Simulation summary

| Crystal | Case | Theory | Remark | Distance covered in the barrier-crossing hop [Å] | Maximum net host-atom displacement Δr_max for the jump [Å] | Saddle-point energy of that single hop relative to its higher-energy endpoint (lower-precision settings) [eV] | E_TS − E(deeper site) for that single hop at coarser settings [eV] |
|---|---|---|---|---|---|---|---|
| non-crystalline SiO₂ of normal mass density from a bond-switching simulation | one N2 molecule, single-cell bottleneck in a ring containing 7 silicon and 7 oxygen atoms, center-to-nearest-atom distance 2.38 Å in the pristine glass, closest approach 2.53 Å between N and O | r2SCAN+rVV10 | the glass is a bond-switching model | 4.1 | 0.3 | 0.36 | 0.45 |